Computed values

[HSE06 on r2SCAN geometries] amorphous Ga-Zn-O with Ga:Zn = 2:1, Ga atom (neighbours O at 1.83, 1.88 and 1.90 Å; H at 1.54 Å; nearest metal Ga at 2.94 Å; 1.54 Å from the defect) at an O vacancy holding one H (charge 0; as H on metal; the missing O was bonded to 2 Ga and 1 Zn; nearest metals Ga at 1.8 Å, Ga at 2.1 Å, Zn at 2.4 Å, Ga at 3.6 Å and Ga at 3.6 Å) (remark: not checked against measurements; a learned potential made the glass; it may ionize in a larger cell; this method's Ga and In couplings were 30 to 70% too small in two measured radicals; the isotropic part lacks core polarization; this form is never the stable one in HSE06): ⁶⁹Ga isotropic hyperfine coupling constant = 168 MHz, smallest-magnitude principal component of the ⁶⁹Ga HFC tensor = 159 MHz, ⁶⁹Ga hyperfine coupling Ayy (intermediate-magnitude principal value) = 160 MHz, largest-magnitude principal value of the ⁶⁹Ga hyperfine tensor = 185 MHz